DFT results

AgTi2As3 [P-4m2]
functional: r2SCAN
density ρ: 6.848 g/cc
⟨d_NN⟩: 2.638 angstrom
lattice parameter along the a axis: 3.654 angstrom
c: 7.782 angstrom
mean Ag-site bond distance (CN = 8): 2.729 angstrom

Nb2VZn [P4/mmm, #123]
functional: MACE-MPA-0 (machine-learned potential)
atomic volume: 16.0 A^3/atom

MoAu5 [Cmmm]
functional: r2SCAN
remark: not the ground state
spin polarization P close to the Fermi level: 8.37 %
maximum spin magnetic moment on a single atom: 2.566 μB

Zr2Ta2CoIrSi4 [C222, #21]
functional: MACE-MPA-0 (machine-learned potential)
lowest optical-branch frequency at the BZ center (negative for an imaginary mode): 35.26 cm⁻¹